DFT results

VPtS2Se2 (Pm, #6), on the lattice of SnPtS2Se2
functional: PBE+D3(BJ)
mean NN distance: 2.442 Å
average nearest-neighbor distance at the 6-coordinate V site: 2.503 Å

Ga2SbBi (P4mm, #99)
functional: DFT-LDA
enthalpy of formation: 0.1 eV atom⁻¹